Computed values

Calculations on Zn3(AsO4)2·4H2O [P-1] with r²SCAN yield a bulk modulus of 53 GPa.
Calculations on Y₆Ru₅Zn [Cmmm] with r²SCAN yield an interband ε2 (3 eV) of 12 and an interband ε2 (5 eV) of 9.0.
With r²SCAN, we obtain for Sr₃MgOs₂O₉ [P3̄m1] an electron density of states mass of 5.1 m_e, an effective density of conduction states at 300 K of 2.9e+20 per cm³, a distance to the next conduction band of its spin of 0.19 eV, a hole mass of 2.3 m_e, a hole density of states mass of 8.6 m_e and an effective density of valence states at 300 K of 6.3e+20 per cm³.
Calculations on SrMg₃₀ZnO₃₂ [P4/mmm] with r2SCAN shifted to the HSE06 gap yield an onset of direct absorption at 1 per μm of 6.45 eV, a calculated onset above band gap of 0.78 eV, an onset of direct absorption at 10 per μm of 6.94 eV, a direct absorption at 589 nm of 0.00 per μm and an efficiency of an ideal solar cell 0.5 μm thick by direct absorption of 0.0 %.
With r²SCAN, we obtain for Ba2Au3Ga4Sn [P-4m2] a states at the Fermi level of 0.46 per eV per atom.
With r²SCAN, we obtain for Cr₂Rh₃Pt₃ [Pmmm] a plasma frequency of 5.23 eV, a rms Fermi velocity of 3.87 ×10⁵ m/s, a resistivity times mean free path of 7.59 ×10⁻¹⁶ Ω m², a lowest plasma frequency of 4.65 eV, a highest plasma frequency of 5.54 eV and a resistivity times mean free path along best axis of 6.88 ×10⁻¹⁶ Ω m².
With r²SCAN, we obtain for TiNiRhAu [Pmmm] an interband ε2 (0.5 eV) of 10, an interband ε2 (0.75 eV) of 20, an interband ε2 (1 eV) of 34, an interband ε2 (1.25 eV) of 38, an interband ε2 (1.5 eV) of 46 and an interband ε2 (2 eV) of 51.
With r2SCAN+rVV10, we obtain for K3TaTeSe3 [R3m] a calculated band gap of 2.23 eV.
With r²SCAN, we obtain for ordered Rb₀.₂₅K₀.₇₅H [I4/mmm] a nearest neighbours (K–H) of 2.78 Å and a nearest neighbours (Rb–H) of 2.88 Å.
With r²SCAN, we obtain for ordered Zr₀.₅Ti₀.₅RhSb [Pm] a mean electron mass of 0.77 m_e.
Calculations on Pm₂TbHoN₄ [P2/m] with r2SCAN shifted to the HSE06 gap yield a refractive index at long wavelengths of 3.42, an electronic permittivity of 11.7, a refractive index at 589 nm of 2.79, a birefringence at long wavelengths of 0.031, a birefringence at 589 nm of 0.015 and an onset of direct absorption at 1 per μm of 0.87 eV.
With r²SCAN, we obtain for Ag₆Au₂Ga [C2/m] an interband ε2 (0.5 eV) of 104, an interband ε2 (0.75 eV) of 34, an interband ε2 (1 eV) of 18, an interband ε2 (1.25 eV) of 19, an interband ε2 (1.5 eV) of 13 and an interband ε2 (2 eV) of 7.4.